DFT results

[r2SCAN meta-GGA] FePd3 (I4/mmm): density of states N(E) averaged over approximately EF ± 0.4 eV = 0.666 states/eV per atom, spin polarisation near the Fermi level = -39.25 %, highest spin moment of any atom = 3.536 μ_B; vs measured: FePd3 (Cu3Au type, Pm-3m): ordered moment 2.72 μB (for Fe, ordered state)
[DFT (PBEsol)] V2Si2O7 (C2/m), boron incorporated on the silicon sublattice, 1 in 6: density of states N(E) averaged over approximately EF ± 0.4 eV = 0.434 states/eV per atom, spin polarisation near the Fermi level = 99.87 %, net magnetic moment of the simulation cell (spin only) = 11 μ_B, highest spin moment of any atom = 1.532 μ_B
[HSE06 hybrid DFT] Au5SiSb (P4/mmm) (remark: doubtful): density of states N(E) averaged over approximately EF ± 0.4 eV = 0.237 states/eV per atom
[rVV10] TaW3Se6Te2 (P3m1), arsenic incorporated on the selenium sublattice (site 6 of 6), 1 in 18: density of states N(E) averaged over approximately EF ± 0.4 eV = 0.379 states/eV per atom
[r2SCAN meta-GGA] Mg3Pd4Sb (R-3m), neutral antimony monovacancy, 32-atom cell: density of states N(E) averaged over approximately EF ± 0.4 eV = 0.363 states/eV per atom
[DFT (PBEsol)] Ba2Sr2Ir2O9 (P-3m1): density of states N(E) averaged over approximately EF ± 0.4 eV = 0.480 states/eV per atom, spin polarisation near the Fermi level = -9.41 %, highest spin moment of any atom = 1.060 μ_B
[HSE06 hybrid DFT] Sr2CaAl9 (R-3m), neutral aluminum monovacancy (site 1 of 3), 48-atom cell: density of states N(E) averaged over approximately EF ± 0.4 eV = 0.332 states/eV per atom
[r2SCAN+rVV10+SOC] LaIr3Pt2 (P6/mmm), Ba substituting for La, 1 in 6: density of states N(E) averaged over approximately EF ± 0.4 eV = 0.833 states/eV per atom
[HSE06 hybrid DFT] Y3Pd2 (P4/mbm): density of states N(E) averaged over approximately EF ± 0.4 eV = 0.770 states/eV per atom
[rMS-RPBEl] Hf2Ti2VSe10, arsenic incorporated on the selenium sublattice (next to 1 Hf and 2 Ti) in a sheet, 5% As: density of states N(E) averaged over approximately EF ± 0.4 eV = 0.269 states/eV per atom
[DFT (PBEsol)] La2Co2GeSi (P4mm), arsenic incorporated on the germanium sublattice, 1 in 4 (remark: doubtful: the average over energy may be far from the value at the Fermi level itself, and can even change the other way): density of states N(E) averaged over approximately EF ± 0.4 eV = 0.722 states/eV per atom, spin polarisation near the Fermi level = 13.92 %
[HSE06 hybrid DFT] Mg2La (P63/mmc), aluminum incorporated on the magnesium sublattice (site 1 of 2), 1 in 24: density of states N(E) averaged over approximately EF ± 0.4 eV = 0.809 states/eV per atom